Calculated properties

formula; symmetry; case; functional; average Mössbauer isomer shift (IS) referenced to CaSnO3 or SnO2 [mm/s]
Sn6As2TeS3; C2/m; Sn-119 Moessbauer spectrometry; r2SCAN+rVV10; 3.06
CaPtSn2; P2_1/m; Sn-119 Moessbauer spectrometry; r2SCAN; 1.83
CrSn4Se8; R-3m; 119Sn Mössbauer spectrum; r2SCAN+rVV10; 2.22
InSn3; P2_1/m; Sn-119 Moessbauer spectrometry; r2SCAN; 2.72
BaAu2Sn2; P4/nmm; Sn-119 Moessbauer spectrometry; r2SCAN; 2.09
La3Rh2Pd2Sn4; Immm; Sn-119 Moessbauer spectrometry; r2SCAN; 1.74
La2RhPt4Sn3; P-4m2; Sn-119 Moessbauer spectrometry; r2SCAN; 1.62
LaRhCuSn2; P4/nmm; 119Sn Mössbauer spectrum; r2SCAN; 1.79
Y2Pd3ZnSn4; P-4m2; Sn-119 Moessbauer spectrometry; r2SCAN; 1.66
Sn3IrS8; C2/m; Sn-119 Moessbauer spectrometry; r2SCAN+rVV10; 1.37
Nb3V3Sn2; Pmm2; Sn-119 Moessbauer spectrometry; r2SCAN; 1.41
Sn4SiS6; Cc; Sn-119 Moessbauer spectrometry; r2SCAN+rVV10; 3.49